Computed values

| crystal | space group | system | expt. | theory | remark | result |
|---|---|---|---|---|---|---|
| rhombohedral Zr<sub>2</sub>Hf<sub>2</sub>N<sub>3</sub> | R3m | O<sub>N</sub> center (next to 3 Hf and 3 Zr), under -0.8% of biaxial strain in the (0001) plane (on the ordered crystal's own axes), 1 in 12 | - | PBE | - | lattice parameter along the a axis 3.195 angstrom; lattice parameter c 32.13 angstrom; average of the 6 shortest interatomic distances from the doping site 2.349 angstrom; atomic volume change ΔΩ/Ω<sub>0</sub> 0.052 % |
| tetragonal MgBaSi(100) surface | P4/nmm | 4.6 Å film | - | PBEsol | - | CBM depth below vacuum 1.6 eV |
| tetragonal SrLi<sub>4</sub>S<sub>2</sub>Br<sub>2</sub> | P4/mmm | Hg<sub>Li</sub> center, 1 in 16 | - | MACE-MPA-0 (machine-learned potential) | - | substitutional energy 2.5 eV |
| hcp Ag | - | Ge<sub>Ag</sub> center, 1 in 36 | - | PET-OMAD-S (machine-learned potential) | - | substitutional energy 0.3 eV |
| monoclinic AlCuSiSe<sub>4</sub> | C2 | Mg<sub>Cu</sub> center, 1 in 6 | - | PBE | - | substitutional energy -1.9 eV |
| monoclinic In<sub>3</sub>Se<sub>2</sub>S | Cm | nanosheet, 2 layers | - | HSE06@PBE | - | CBM depth below vacuum 4.3 eV |
| orthorhombic AlGa<sub>2</sub>As<sub>3</sub>(010) surface | Imm2 | 6.0 Å film | - | PBEsol | - | VBM depth below vacuum 5.2 eV |
| hexagonal BeZrSi(11-20) surface | P6<sub>3</sub>/mmc | 7.4 Å film | - | revTPSS | - | work function 4.5 eV |
| orthorhombic MoW(001) surface | Pmmm | 4.4 Å film | - | PBEsol | - | nearest-neighbor distance averaged over all atoms 2.566 angstrom; slab thickness d between the centres of the outermost atoms 2.133 angstrom; min. internuclear distance 2.566 angstrom |
| monoclinic Sn<sub>2</sub>Si<sub>3</sub>Ge<sub>5</sub> | Cm | As<sub>Ge</sub> center (site 2 of 5), 1 in 15 | - | PBEsol | doubtful | substitutional energy 0.4 eV |
| monoclinic PdPt<sub>3</sub>Si<sub>4</sub> | Pm | - | - | PBEsol | - | average volume per atom 15 Å³ per atom |
| (11-20) In2GaAlN4 surface | P3m1, no. 156 | 8.4-Å-thick slab | - | PBE | - | VBM depth below vacuum 5.3 eV |
| BiSbSeTe<sub>2</sub> | - | V<sub>Te</sub><sup>×</sup> center (next to 2 Bi and 1 Sb) in a sheet, 20-atom cell, from the pure elements | - | r2SCAN+D3(BJ) | doubtful: it includes the strain energy of another functional's geometry | E<sub>f</sub> 1.5 eV |
| beta-H<sub>2</sub>NiO<sub>2</sub> | - | - | a = 3.12 Å (hexagonal) | r2SCAN+rVV10 | - | lattice parameter along the a axis 3.114 angstrom; lattice parameter c 4.429 angstrom |
| monoclinic Cd<sub>3</sub>MgS<sub>4</sub>(010) surface | P2<sub>1</sub>/m | 7.6 Å film | - | PBEsol | - | nearest-neighbor distance averaged over all atoms 2.515 angstrom; slab thickness d between the centres of the outermost atoms 5.999 angstrom; min. internuclear distance 2.421 angstrom |
| monoclinic MoWSe<sub>3</sub>Te | C2/m | nanosheet, 1 layer | - | r2SCAN+D3(BJ) | - | formation energy -0.5 eV per atom |
| rhombohedral NbTaC<sub>2</sub> | R-3m | - | - | r2SCAN | - | DOS within ~0.2 eV of E<sub>F</sub> 0.330 states/eV per atom; ⟨v<sub>F</sub>⟩ 7.687 10⁵ m/s |
| 3R graphite (C) | - | nanosheet, 3 layers | - | r2SCAN | doubtful: it includes the strain energy of another functional's geometry | cleavage energy E<sub>cl</sub> 0.1 J/m² |
| C49 ZrSi<sub>2</sub>(001) surface | - | 9.1 Å film | - | PBEsol | - | nearest-neighbor distance averaged over all atoms 2.528 angstrom; slab thickness d between the centres of the outermost atoms 7.560 angstrom; min. internuclear distance 2.370 angstrom |
| orthorhombic TaAgS<sub>3</sub> | Cmcm | Ag<sub>Ta</sub><sup>×</sup> center, 30-atom cell | - | PBE | - | mean radial shift ⟨Δr⟩ of the defect's first neighbours (negative if inward) 0.172 angstrom; displacement d<sub>max</sub> of the most displaced host atom 0.356 angstrom |
| cubic LiI(001) surface | Fm-3m | 5.9 Å film | - | LDA | doubtful: it includes the strain energy of another functional's geometry | specific surface energy 0.2 J/m² |
| rhombohedral YLaGeI<sub>2</sub> | R3m | nanosheet, 2 layers | - | PBE+D3(BJ) | - | cleavage energy E<sub>cl</sub> 0.2 J/m² |
| trigonal ZnHgMgTe<sub>3</sub> | P3m1 | - | - | HSE06@PBE | - | theoretical lowest direct bandgap 1.250 eV |
| Co2Cu | I4/mmm | (100) surface, 5.1 Å film | - | PBE | - | DOS within ~0.2 eV of E<sub>F</sub> 0.889 states/eV per atom; DOS spin polarization near E<sub>F</sub> -60.80 %; maximum site-projected spin moment 1.868 Bohr magnetons |